{"compound": "TiCu₃Al₂", "space_group": "P6₃/mmc, No. 194", "method": "AM05", "remark": "doubtful: it includes the strain energy of another functional's geometry", "formation enthalpy [eV/atom]": -0.28}
{"compound": "Pt₂Ge₃", "space_group": "P6₃/mmc, No. 194", "method": "DFT-LDA", "formation enthalpy [eV/atom]": -0.34}
{"compound": "SnHg₄Se₂Te₃", "space_group": "R3m, No. 160", "method": "r2SCAN meta-GGA", "remark": "doubtful: it includes the strain energy of another functional's geometry", "formation enthalpy [eV/atom]": -0.12}
{"compound": "SrPb₃Po₄", "space_group": "Pm3̄m, No. 221", "method": "DFT (PBEsol)", "formation enthalpy [eV/atom]": -0.52}